1. Cd3Mg2S4Te in I-4m2, tetragonal, at 300 K: r2SCAN+rVV10 median mean free path of heat-carrying phonons 22 nm, thermal-conductivity-weighted median phonon group velocity 1.9 km/s, median τ of heat-carrying phonons 15 ps
2. Sc2O2S in P-3m1, at 600 K: r2SCAN median mean free path of heat-carrying phonons 9.7 nm, thermal-conductivity-weighted median phonon group velocity 3.9 km/s, median τ of heat-carrying phonons 2.4 ps
3. CeK2Se4Sr in P2/m, monoclinic, at 300 K: r2SCAN+rVV10 median mean free path of heat-carrying phonons 20 nm, thermal-conductivity-weighted median phonon group velocity 1.7 km/s, median τ of heat-carrying phonons 11 ps
4. α-O4TeV, at 300 K: r2SCAN+U+rVV10 median mean free path of heat-carrying phonons 32 nm, thermal-conductivity-weighted median phonon group velocity 2.4 km/s, median τ of heat-carrying phonons 12 ps
5. AlGaP2 in P-4m2, tetragonal, at 600 K: r2SCAN median mean free path of heat-carrying phonons 120 nm, thermal-conductivity-weighted median phonon group velocity 3.5 km/s, median τ of heat-carrying phonons 28 ps
6. Bi2TeSe2 in R3m, at 300 K: r2SCAN+rVV10 median mean free path of heat-carrying phonons 37 nm, thermal-conductivity-weighted median phonon group velocity 1.4 km/s, median τ of heat-carrying phonons 24 ps
7. Na2O13Ti6 in C2/m, monoclinic, at 300 K: r2SCAN median mean free path of heat-carrying phonons 1.4 nm, thermal-conductivity-weighted median phonon group velocity 2.9 km/s, median τ of heat-carrying phonons 0.50 ps
8. F5OSn2 in C2/m, monoclinic, at 300 K: r2SCAN median mean free path of heat-carrying phonons 4.3 nm, thermal-conductivity-weighted median phonon group velocity 1.9 km/s, median τ of heat-carrying phonons 2.4 ps
9. As2Rh in P2_1/c, monoclinic, at 300 K: r2SCAN median mean free path of heat-carrying phonons 81 nm, thermal-conductivity-weighted median phonon group velocity 2.8 km/s, median τ of heat-carrying phonons 27 ps
10. MgZn3(CO3)4 in R-3, at 300 K: r2SCAN median mean free path of heat-carrying phonons 20 nm, thermal-conductivity-weighted median phonon group velocity 3.4 km/s, median τ of heat-carrying phonons 4.7 ps
11. CuMnCr4S8 in F-43m, at 300 K: r2SCAN median mean free path of heat-carrying phonons 120 nm, thermal-conductivity-weighted median phonon group velocity 2.9 km/s, median τ of heat-carrying phonons 34 ps
12. CaO3P in P2_1/c, monoclinic, at 600 K: r2SCAN median mean free path of heat-carrying phonons 11 nm, thermal-conductivity-weighted median phonon group velocity 2.8 km/s, median τ of heat-carrying phonons 3.5 ps